Calculated properties

crystal	theory	remark	log10 of an upper bound on the high-pressure rate constant in s⁻¹ at 200 °C	log10 of an upper bound on the high-pressure rate constant in s⁻¹ at 300 °C	log10 of an upper bound on the high-pressure rate constant in s⁻¹ at 400 °C
gas-phase reaction GeMeCl3 → GeMeCl2 + Cl	a collision-limit estimate on r2SCAN-D4//PBE0-D3(BJ)	not checked against measurements	-24.8	-17.4	-12.2